Calculated properties

## bare Cu(111), Cl atom (bonded to Si, and to Cu of the surface; one of 2 alike) of intact adsorbed SiCl3, coverage 1.14 per nm²
r²SCAN ΔSCF on r²SCAN+rVV10 geometries results
remark: its lab check passed, but had no case like this
core-level Cl 2p3/2 binding energy (from the Fermi level, calibrated to one measured line): 199.01 eV

## 4H-SiC(000-1), with one H on each top C atom, after adsorbing 12.2 H per nm², removal of one surface atom as SiH4(g), 0.98 nm² cell
HSE06//r²SCAN+rVV10 results
remark: not checked against measurements; a rebuilt layer, which a real surface needn't reach; an upper bound; on the hexagonally stacked one of this polytype's two terraces
removal energy (at the easiest site found, with any ligands taken from the surface): 3.69 eV